Calculated properties

Compound  Symmetry  Theory  m<sub>h</sub>* along a [m_e]  Hole mass parallel to the c-axis [m_e]  m<sub>h</sub>* (∥ b) [m_e]
Cu<sub>2</sub>CdSiTe<sub>2</sub>Se<sub>2</sub>  Fmm2  r²SCAN+rVV10  0.26  0.77  3.7